amorphous In-Ga oxide (In:Ga = 3:1), O atom (neighbours In at 2.06 Å (which has 6 O), In at 2.07 Å (6 O), In at 2.14 Å (4 O); 3.14 Å from the defect) at an O vacancy with one H 3.4 Å away (charge 0; as H on metal; the missing O was bonded to 2 In and 1 Ga; the metals nearest to the vacant site are In at 2.0 Å, In at 2.1 Å, In at 3.4 Å, In at 3.5 Å and In at 3.7 Å) by DFT-r2SCAN (remark: a learned potential made the glass; this form is never the stable one in HSE06) => l = 0 component of the spin population in the atom's PAW augmentation sphere 0.007 electrons, α minus β p-electron population in the atom's PAW sphere 0.080 electrons
a-In–Ga–Zn–O with cation ratio In:Ga:Zn = 1:1:2, O atom (neighbours Zn at 1.96 Å (which has 3 O), Zn at 2.02 Å (4 O), In at 2.19 Å (6 O), Ga at 2.23 Å (6 O), In at 2.37 Å (4 O); 3.15 Å from the defect) at an O vacancy with one H 3.1 Å away (charge 0; as H on metal; the missing O was bonded to 2 Ga and 1 Zn; the metals nearest to the vacant site are In at 1.9 Å, Zn at 2.2 Å, Ga at 2.7 Å, In at 3.0 Å and Ga at 3.1 Å) by LAK on r²SCAN geometries (remark: a learned potential made the glass; it may ionize in a larger cell; this form is never the stable one in HSE06) => l = 0 component of the spin population in the atom's PAW augmentation sphere 0.011 electrons, α minus β p-electron population in the atom's PAW sphere 0.089 electrons
amorphous In-Ga-Zn oxide (In:Ga:Zn = 4:1:1), H atom (neighbours Ga at 1.79 Å (which has 4 O), In at 1.84 Å (5 O); nearest O at 2.47 and 2.49 Å) at an O vacancy with one H 4.2 Å away (charge 0; as H on metal; the missing O was bonded to 1 In and 2 Ga; the metals nearest to the vacant site are In at 1.9 Å, Zn at 2.0 Å, In at 2.4 Å, In at 2.5 Å and Ga at 3.4 Å) by DFT-r2SCAN (remark: a learned potential made the glass; the structure isn't a minimum in HSE06; this form is never the stable one in HSE06) => l = 0 component of the spin population in the atom's PAW augmentation sphere 0.002 electrons
amorphous Ga2O3, Ga atom (neighbours O at 1.81, 1.85 and 1.88 Å; H at 1.56 Å; nearest metal Ga at 3.08 Å; 1.56 Å from the defect) at an O vacancy holding one H (charge 0; as H on metal; the missing O was bonded to 3 Ga; nearest metals Ga at 1.9 Å, Ga at 2.1 Å, Ga at 2.3 Å, Ga at 3.1 Å and Ga at 3.1 Å) by DFT-r2SCAN (remark: a learned potential made the glass; this form is never the stable one in HSE06) => l = 0 component of the spin population in the atom's PAW augmentation sphere 0.020 electrons, α minus β p-electron population in the atom's PAW sphere 0.018 electrons, l = 2 spin population in the atom's PAW augmentation sphere 0.001 electrons
amorphous In-Ga-Zn oxide (In:Ga:Zn = 2:3:1), O atom (neighbours Ga at 1.82 Å (which has 4 O), Ga at 1.88 Å (3 O), Ga at 1.90 Å (5 O); 2.89 Å from the defect) at an O vacancy with one H 2.3 Å away (charge 0; as H on metal; the missing O was bonded to 2 Ga and 1 Zn; the metals nearest to the vacant site are Ga at 1.6 Å, Zn at 2.6 Å, Ga at 2.9 Å, Zn at 3.4 Å and Ga at 3.4 Å) by DFT-r2SCAN (remark: a learned potential made the glass; this form is never the stable one in HSE06) => l = 0 component of the spin population in the atom's PAW augmentation sphere 0.007 electrons, α minus β p-electron population in the atom's PAW sphere 0.051 electrons
amorphous Ga-Zn mixed oxide with a molar Ga-to-Zn ratio of 5:1, O atom (neighbours Ga at 1.84 Å (which has 4 O), Zn at 1.87 Å (4 O), Ga at 1.91 Å (3 O); 2.93 Å from the defect) at an O vacancy holding one H (charge 0; as H on metal; the missing O was bonded to 3 Ga; nearest metals Ga at 2.0 Å, Ga at 2.0 Å, Ga at 2.1 Å, Ga at 3.2 Å and Ga at 3.4 Å) by DFT-r2SCAN (remark: a learned potential made the glass; it may ionize in a larger cell; this form is never the stable one in HSE06) => l = 0 component of the spin population in the atom's PAW augmentation sphere 0.016 electrons, α minus β p-electron population in the atom's PAW sphere 0.035 electrons
amorphous InGaZnO4 of low density (5.24 g/cm³), O atom (neighbours Zn at 2.06 Å (which has 4 O), In at 2.16 Å (5 O), In at 2.21 Å (3 O), In at 2.22 Å (5 O); 3.08 Å from the defect) at an O vacancy holding one H (charge 0; as H on metal; the missing O was bonded to 2 In and 1 Ga; nearest metals Ga at 1.9 Å, In at 2.3 Å, In at 2.4 Å, In at 2.9 Å and Ga at 3.2 Å) by DFT-r2SCAN (remark: a learned potential made the glass; this form is never the stable one in HSE06) => l = 0 component of the spin population in the atom's PAW augmentation sphere 0.014 electrons, α minus β p-electron population in the atom's PAW sphere 0.072 electrons
a-In–Ga–Zn–O with cation ratio In:Ga:Zn = 10:1:1, In atom (neighbours O at 2.11, 2.18, 2.28, 2.31, 2.35, 2.43 and 2.58 Å; nearest metal In at 3.03 Å; 4.6 Å from the defect) at an O vacancy (charge +1; the missing O was bonded to 2 In and 1 Ga; nearest metals In at 1.8 Å, In at 2.2 Å, Ga at 2.8 Å, In at 3.2 Å and In at 3.5 Å) by HSE06 on r²SCAN geometries (remark: a learned potential made the glass; it may ionize in a larger cell; this form is never the stable one in HSE06) => l = 0 component of the spin population in the atom's PAW augmentation sphere 0.002 electrons, α minus β p-electron population in the atom's PAW sphere 0.000 electrons, l = 2 spin population in the atom's PAW augmentation sphere 0.000 electrons
a-In–Ga–Zn–O with cation ratio In:Ga:Zn = 3:1:1, Ga atom (neighbours O at 1.80, 1.84, 1.87 and 1.92 Å; nearest metal Zn at 2.91 Å; 5.99 Å from the defect) at an O vacancy holding one H (charge 0; as H on metal; the missing O was bonded to 2 In and 2 Zn; nearest metals Zn at 1.8 Å, In at 2.1 Å, Zn at 2.5 Å, In at 2.5 Å and Zn at 3.7 Å) by DFT-r2SCAN (remark: a learned potential made the glass; it may ionize in a larger cell; this form is never the stable one in HSE06) => l = 0 component of the spin population in the atom's PAW augmentation sphere 0.008 electrons, α minus β p-electron population in the atom's PAW sphere 0.005 electrons, l = 2 spin population in the atom's PAW augmentation sphere 0.001 electrons
amorphous In-Ga mixed oxide with a molar In-to-Ga ratio of 1:5, In atom (neighbours O at 2.09, 2.10, 2.11 and 2.54 Å; nearest metal Ga at 3.17 Å; 1.84 Å from the defect) with the most spin in its sphere at an O vacancy with one H 3.9 Å away (charge 0; as H on metal; the missing O was bonded to 1 In and 2 Ga; the metals nearest to the vacant site are Ga at 1.8 Å, In at 1.8 Å, Ga at 2.3 Å, In at 3.3 Å and Ga at 3.5 Å) by DFT-r2SCAN (remark: a learned potential made the glass; this form is never the stable one in HSE06) => l = 0 component of the spin population in the atom's PAW augmentation sphere 0.091 electrons, α minus β p-electron population in the atom's PAW sphere 0.069 electrons, l = 2 spin population in the atom's PAW augmentation sphere 0.005 electrons
amorphous In-Ga-Zn oxide (In:Ga:Zn = 1:1:4), H atom (neighbours Zn at 1.73 Å (which has 3 O), In at 1.94 Å (5 O); nearest O at 2.70 and 2.75 Å) at an O vacancy holding one H (charge 0; as H on metal; the missing O was bonded to 1 In and 2 Zn; nearest metals Zn at 1.6 Å, In at 2.1 Å, In at 2.5 Å, Ga at 3.0 Å and Zn at 3.0 Å) by LAK on r²SCAN geometries (remark: a learned potential made the glass; this form is never the stable one in HSE06) => l = 0 component of the spin population in the atom's PAW augmentation sphere 0.028 electrons
a-In–Ga–Zn–O with cation ratio In:Ga:Zn = 4:2:3, Ga atom (neighbours O at 1.84, 1.86 and 1.90 Å; nearest metal Zn at 3.14 Å; 1.94 Å from the defect) with the most spin in its sphere at an O vacancy holding one H (charge 0; as H on metal; the missing O was bonded to 1 In, 1 Ga and 2 Zn; nearest metals Zn at 1.8 Å, Ga at 1.9 Å, Zn at 2.1 Å, In at 2.6 Å and Zn at 3.3 Å) by HSE06 on r²SCAN geometries (remark: a learned potential made the glass; it may ionize in a larger cell; this form is never the stable one in HSE06) => l = 0 component of the spin population in the atom's PAW augmentation sphere 0.125 electrons, α minus β p-electron population in the atom's PAW sphere 0.089 electrons, l = 2 spin population in the atom's PAW augmentation sphere 0.010 electrons